tetragonal Gd2IrO5 in No. 130
functional: r²SCAN+rVV10
remark: the magnetic order is undecided
largest atom-resolved magnetic moment: 6.83 μB
μ_0M_s: 1.32 T
Fermi-level spin polarization magnitude: 89 %
energy of the lowest non-ferromagnetic order relative to the ferromagnetic state: -8 meV per magnetic atom